Simulation summary

Compound  System  Functional  Remark  Result
the L12 Al3Sc(111) / 4 atomic planes of rock-salt TiN(001) / L12 Al3Sc(111) junction  listed from the bottom up, matched at 3:10:3 surface cells, strained by up to 2.3%, close-packed rows parallel, the two leads aligned  r2SCAN  an idealized interface  interlayer distance between the lower Al3Sc and TiN 2.56 Å; minimum Al–N separation across the lower Al3Sc/TiN interface 2.08 Å; minimum Al–Ti separation across the lower Al3Sc/TiN interface 2.81 Å; minimum Sc–N separation across the lower Al3Sc/TiN interface 2.35 Å; minimum Sc–Ti separation across the lower Al3Sc/TiN interface 3.02 Å
D022 Al3Nb(112) / 7 atomic planes of N-terminated rock-salt TiN(111) / D022 Al3Nb(112) junction  listed from the bottom up, matched at 3:10:3 surface cells, strained by up to 3.1%, each crystal's close-packed rows turned from the last one's by 28° then 28°, the two leads aligned  r2SCAN  an idealized interface; a lower structure may exist  interlayer distance between the lower Al3Nb and TiN 1.04 Å; minimum Al–N separation across the lower Al3Nb/TiN interface 1.93 Å; minimum Al–Ti separation across the lower Al3Nb/TiN interface 2.84 Å; minimum Nb–N separation across the lower Al3Nb/TiN interface 2.03 Å; minimum Nb–Ti separation across the lower Al3Nb/TiN interface 2.85 Å
B1 TaC (001)–FCC Rh (111) contact  listed from the bottom up, matched at 3:5 surface cells, strained by up to 2.2%, each crystal's close-packed rows turned from the last one's by 14°  r2SCAN  an idealized interface  interlayer spacing (between the lower TaC and the upper Rh) 2.22 Å; shortest C-Rh nearest-neighbor distance across the Rh-on-TaC interface 2.05 Å; shortest Ta-Rh nearest-neighbor distance across the Rh-on-TaC interface 2.58 Å
the fcc Rh(111) / FeB-type TiSi(010) junction  listed from the bottom up, matched at 15:3 surface cells, strained by up to 1.9%, each crystal's close-packed rows turned from the last one's by 8°  r2SCAN  an idealized interface; a lower structure may exist  d_⊥ between lower Rh and upper TiSi 1.97 Å; nearest-neighbour Rh–Si distance from the lower Rh to the upper TiSi 2.30 Å; nearest-neighbour Rh–Ti distance from the lower Rh to the upper TiSi 2.34 Å
metal stack of fcc Rh(111), 7 atomic planes of hexagonal close-packed Ti(0001), and fcc Rh(111)  listed from the bottom up, matched at 16:13:16 surface cells, strained by up to 1%, each crystal's close-packed rows turned from the last one's by 14° then 14°, the two leads twinned  r2SCAN  an idealized interface  plane-to-plane distance from the lowest titanium layer to the rhodium layer directly beneath it 2.10 Å; minimum Rh-Ti distance between the bottom Rh layer and the Ti layer 2.28 Å
metal stack of fcc Cu(111), 7 atomic planes of hexagonal close-packed Ti(0001), and fcc Cu(111)  listed from the bottom up, matched at 4:3:4 surface cells, strained by up to 0.4%, each crystal's close-packed rows turned from the last one's by 30° then 30°, the two leads twinned  r2SCAN  an idealized interface  plane-to-plane distance from the lowest titanium layer to the copper layer directly beneath it 2.27 Å; minimum Cu-Ti distance between the bottom Cu layer and the Ti layer 2.49 Å
(110)//(0001) interphase boundary between BCC Mo and C40-structured VSi2  listed from the bottom up, matched at 10:4 surface cells, strained by up to 0.8%, each crystal's close-packed rows turned from the last one's by 4°  r2SCAN  an idealized interface  d_⊥ between lower Mo and upper VSi2 2.22 Å; nearest-neighbour Mo–Si distance from the lower Mo to the upper VSi2 2.54 Å; nearest-neighbour Mo–V distance from the lower Mo to the upper VSi2 2.59 Å
B1 TaC (001)–FCC Ir (111) contact  listed from the bottom up, matched at 10:15 surface cells, strained by up to 1.9%, each crystal's close-packed rows turned from the last one's by 4°  r2SCAN  an idealized interface  interlayer spacing (between the lower TaC and the upper Ir) 1.93 Å; shortest C-Ir nearest-neighbor distance across the Ir-on-TaC interface 2.00 Å; shortest Ta-Ir nearest-neighbor distance across the Ir-on-TaC interface 2.66 Å
the fcc Al(111) / 7 atomic planes of N-terminated rock-salt TiN(111) / fcc Al(111) junction  listed from the bottom up, strained by up to 3.7%, close-packed rows parallel, the two leads aligned  r2SCAN  an idealized interface  interlayer separation, TiN to upper aluminum 1.05 Å; smallest nitrogen-aluminum distance between the TiN and the upper Al 1.97 Å; smallest titanium-aluminum distance between the TiN and the upper Al 2.97 Å
structure with 4 atomic layers of bcc molybdenum (110) sandwiched between fcc copper (111) leads  listed from the bottom up, matched at 10:8:10 surface cells, strained by up to 1.1%, each crystal's close-packed rows turned from the last one's by 6° then 6°, the two leads aligned  r2SCAN  an idealized interface  vertical distance between the facing atomic planes of Mo and the Cu above it 2.26 Å; shortest interatomic distance between the Mo layer and the Cu above it 2.63 Å
structure with 2 atomic layers of bcc tantalum (110) sandwiched between fcc iridium (111) leads  listed from the bottom up, matched at 6:5:6 surface cells, strained by up to 0.9%, each crystal's close-packed rows turned from the last one's by 19° then 19°, the two leads twinned  r2SCAN  an idealized interface  plane-to-plane distance from the lowest tantalum layer to the iridium layer directly beneath it 2.30 Å; minimum Ir-Ta distance between the bottom Ir layer and the Ta layer 2.51 Å
Cu/TiN/Cu trilayer of fcc Cu(111) and rock-salt TiN(001), the TiN being 2 atomic planes thick  listed from the bottom up, matched at 5:3:5 surface cells, strained by up to 2.3%, each crystal's close-packed rows turned from the last one's by 14° then 14°, the two leads aligned  r2SCAN  an idealized interface  interlayer separation, lower copper to TiN 2.41 Å; shortest Cu–N interatomic distance at the lower Cu/TiN interface 2.17 Å; shortest Cu–Ti interatomic distance at the lower Cu/TiN interface 2.61 Å
the fcc Ir(111) / 6 atomic planes of Ta-terminated anti-CdI2-type Ta2N(0001) / fcc Ir(111) junction  listed from the bottom up, matched at 9:7:9 surface cells, strained by up to 0.2%, each crystal's close-packed rows turned from the last one's by 19° then 19°, the two leads aligned  r2SCAN  an idealized interface  interlayer separation, Ta2N to upper iridium 2.24 Å; smallest nitrogen-iridium distance between the Ta2N and the upper Ir 3.59 Å; smallest tantalum-iridium distance between the Ta2N and the upper Ir 2.46 Å
the Al-terminated θ-CuAl2(110) / L12 Al3Sc(111) junction  listed from the bottom up, matched at 4:3 surface cells, strained by up to 2.1%, close-packed rows parallel  r2SCAN  an idealized interface  interlayer spacing (between the lower CuAl2 and the upper Al3Sc) 2.12 Å; shortest Al-Al distance (between the lower CuAl2 and the upper Al3Sc) 2.62 Å; shortest Al–Sc distance across the lower CuAl2/upper Al3Sc interface 2.78 Å; shortest Cu–Al distance across the lower CuAl2/upper Al3Sc interface 2.66 Å; shortest Cu–Sc distance across the lower CuAl2/upper Al3Sc interface 2.87 Å
the CsCl-type NiAl(110) / 7 atomic planes of Ta-terminated rock-salt TaN(111) / CsCl-type NiAl(110) junction  listed from the bottom up, matched at 8:11:8 surface cells, strained by up to 2.4%, each crystal's close-packed rows turned from the last one's by 8° then 8°  r2SCAN  an idealized interface  interlayer distance between the lower NiAl and TaN 2.28 Å; minimum Al–N separation across the lower NiAl/TaN interface 3.59 Å; minimum Al–Ta separation across the lower NiAl/TaN interface 2.64 Å; minimum Ni–N separation across the lower NiAl/TaN interface 3.43 Å; minimum Ni–Ta separation across the lower NiAl/TaN interface 2.47 Å
hcp Ru(0001) / LaSi2(100) (ThSi2 type) junction  listed from the bottom up, matched at 30:3 surface cells, strained by up to 1.5%, each crystal's close-packed rows turned from the last one's by 26°  r2SCAN  an idealized interface  d_⊥ between lower Ru and upper LaSi2 2.19 Å; nearest-neighbour Ru–Si distance from the lower Ru to the upper LaSi2 2.34 Å; nearest-neighbour Ru–La distance from the lower Ru to the upper LaSi2 2.55 Å